Computed values

Compound	Space group	Theory	Result	measured
Ta3Pt4C	P6_3/m, #176	r²SCAN	crystallographic density Dx 18.53 g cm⁻³; signed distance to the hull of all other phases (positive above) 214 meV atom⁻¹; E_coh 7.35 eV per atom; total DOS at the Fermi energy 0.61 per eV per atom	-
MgNi5As4	Amm2, #38	r2SCAN+rVV10	crystallographic density Dx 7.35 g cm⁻³; signed distance to the hull of all other phases (positive above) 89 meV atom⁻¹; E_coh 4.16 eV per atom; total DOS at the Fermi energy 0.56 per eV per atom	-
BaRuF6	R-3, #148	r²SCAN	crystallographic density Dx 5.13 g cm⁻³; signed distance to the hull of all other phases (positive above) -89 meV atom⁻¹; E_coh 4.62 eV per atom	-
carbon dioxide	P4_2/mnm, #136	r²SCAN	crystallographic density Dx 1.65 g cm⁻³; signed distance to the hull of all other phases (positive above) 8 meV atom⁻¹; E_coh 5.79 eV per atom	CO2 (solid, Pa-3): density 1.563 g/cm³ (dry ice)
AgCu2SbO4	Pm, #6	r2SCAN+rVV10	crystallographic density Dx 6.63 g cm⁻³; signed distance to the hull of all other phases (positive above) 101 meV atom⁻¹; E_coh 4.10 eV per atom; total DOS at the Fermi energy 0.09 per eV per atom	-
NiSn2	Fm-3m, #225	r²SCAN	crystallographic density Dx 8.17 g cm⁻³; E_coh 3.85 eV per atom; total DOS at the Fermi energy 0.367 per eV per atom	-
CuAu-I In0.5Al0.5As	-	r2SCAN+rVV10	crystallographic density Dx 4.80 g cm⁻³; signed distance to the hull of all other phases (positive above) 12 meV atom⁻¹; E_coh 3.60 eV per atom	-
Ti2CrSn4	P-1, #2	r²SCAN	crystallographic density Dx 6.89 g cm⁻³; signed distance to the hull of all other phases (positive above) 62 meV atom⁻¹; E_coh 3.85 eV per atom; total DOS at the Fermi energy 0.53 per eV per atom	-
Ba3HfSe5	C2/m	r²SCAN	crystallographic density Dx 5.62 g cm⁻³; signed distance to the hull of all other phases (positive above) 37 meV atom⁻¹; E_coh 4.90 eV per atom	-
copper aluminum oxide	Pna2_1, #33	r²SCAN	crystallographic density Dx 4.63 g cm⁻³; E_coh 5.38 eV per atom	CuAlO2 (delafossite, R-3m): density 5.06 g/cm³
Hf6FeSb2	P-62m	r²SCAN	crystallographic density Dx 12.29 g cm⁻³; E_coh 5.77 eV per atom; total DOS at the Fermi energy 0.544 per eV per atom	-
GaGe	Imm2, #44	r²SCAN	crystallographic density Dx 5.53 g cm⁻³; E_coh 3.29 eV per atom; total DOS at the Fermi energy 0.195 per eV per atom	-